Task: estimate the r2SCAN+rVV10 with HSE06 band edges result for CaCN<sub>2</sub> (01-12) deposited on Ba<sub>2</sub>OTe (001).
Answer: valence band discontinuity ΔE<sub>v</sub> (positive if higher in CaCN<sub>2</sub>) -1.22 eV and conduction band discontinuity ΔE<sub>c</sub> (positive if higher in CaCN<sub>2</sub>) 1.22 eV

Q: What does r²SCAN give for Cu<sub>2</sub>SrS<sub>2</sub> (I4<sub>1</sub>/amd)?
A: The volumetric mass density is 4.19 g/cm^3, the decomposition energy (negative if stable) is 42 meV per atom and the cohesive energy per atom is 4.18 eV atom⁻¹.

Q: What does r2SCAN+rVV10 with HSE06 band edges give for ScSi (010) deposited on monoclinic HfO<sub>2</sub> (11-1) (remark: this method failed a lab check: a barrier's change between two metals on one substrate)?
A: The barrier height Φ<sub>Bn</sub> is 1.02 eV and the barrier height Φ<sub>Bp</sub> is 4.64 eV.

Task: estimate the r2SCAN with HSE06 band edges result for the Tm/CdTe (001) interface (remark: this method failed a lab check: a barrier's change between two contacts on one III–V crystal; this method failed a lab check: a barrier's change between two nitrides or other such compounds on Si or Ge; 4f levels left out).
Answer: barrier height Φ<sub>Bn</sub> -0.0942 eV and barrier height Φ<sub>Bp</sub> 1.34 eV

Task: estimate the r²SCAN result for Nb5Sb4 (I4/m).
Answer: bulk modulus K 100 GPa

Task: estimate the r2SCAN+rVV10 result for CoSi (110) covered by Pt<sub>3</sub>Ge (112).
Answer: W<sub>sep</sub> 3.59 J/m2, shortest interatomic distance across the interface 2.30 Å and contact potential difference 0.0773 eV

Q: What does r2SCAN+rVV10 give for Cu (111) covered by As (0001), fit 2?
A: The W<sub>sep</sub> is 1.43 J/m2, the shortest interatomic distance across the interface is 2.32 Å and the contact potential difference is -0.290 eV.

Task: estimate the r2SCAN+rVV10 with HSE06 band edges result for WTeS on WSSe.
Answer: conduction band discontinuity ΔE<sub>c</sub> (positive if higher in WTeS) -1.03 eV

Task: estimate the r2SCAN+rVV10 result for Ba<sub>3</sub>V<sub>2</sub>O<sub>8</sub> (0001) covered by hexagonal NbN (10-11), fit 3.
Answer: shortest interatomic distance across the interface 1.99 Å and potential step due to the interface dipole 3.05 eV

Q: What does r2SCAN+rVV10 give for CuInSe<sub>2</sub> (103) covered by Ba<sub>3</sub>As<sub>2</sub>O<sub>8</sub> (0001), fit 3?
A: The W<sub>sep</sub> is 0.450 J/m2, the shortest interatomic distance across the interface is 2.17 Å and the potential step due to the interface dipole is -2.56 eV.

Task: estimate the r2SCAN+rVV10 with HSE06 band edges result for ScTaO<sub>4</sub> (110) deposited on CuGaS<sub>2</sub> (110).
Answer: valence band discontinuity ΔE<sub>v</sub> (positive if higher in ScTaO<sub>4</sub>) -3.00 eV and conduction band discontinuity ΔE<sub>c</sub> (positive if higher in ScTaO<sub>4</sub>) 0.611 eV

Task: estimate the r2SCAN+rVV10 result for Cmcm VB(010) on Pmn21 Te2SO7(010).
Answer: shortest interatomic distance across the interface 2.06 Å and potential step due to the interface dipole -1.43 eV